With HISS+SOC, we obtain for IrPtNi₂Al₄ in R3̄m, #166 an average volume per atom of 13 Å3/atom.

With PET-OMAD-S (machine-learned potential), we obtain for Hg₃BeS₄ in R3m, #160 an average volume per atom of 22 Å3/atom.

With PBEsol, we obtain for Ti₂ZnN in Cmcm, #63 an average volume per atom of 12 Å3/atom.

Calculations on RhPdIn₂ in Fm3̄m, #225 with MACE-MPA-0 (machine-learned potential) yield an average volume per atom of 17 Å3/atom.

With PBEsol, we obtain for Cs₂LiCrH₆ in P3̄m1, #164 (spins alternating (10-11) planes) an average volume per atom of 16 Å3/atom.

With r2SCAN, we obtain for Na2BaSrB2O6 in Cm (+1% biaxial strain in the (100) plane) an average volume per atom of 13 Å3/atom.

Calculations on TaNbRu₃ in Cmmm, #65 with PET-MAD-S 1.6 (machine-learned potential) yield an average volume per atom of 16 Å3/atom.

Calculations on AgCa₂AlTe₄ in I4̄2m, #121 with MACE-MPA-0 (machine-learned potential) yield an average volume per atom of 38 Å3/atom.

With PBEsol, we obtain for Pd₃WSe₅ in R3, #146 an average volume per atom of 18 Å3/atom.

Calculations on TaMoRu2Ni2Si6 in Cm (+1% uniaxial strain along [001]) with PET-OMAD-S (machine-learned potential) yield an average volume per atom of 15 Å3/atom.

Calculations on Cu2SiSe3 in Cc (+4.5% biaxial strain in the (100) plane) with PET-OMat-S (machine-learned potential) yield an average volume per atom of 23 Å3/atom.

Calculations on LiVTe₂ in P3m1, #156 with SevenNet-l3i5 (machine-learned potential) yield an average volume per atom of 24 Å3/atom.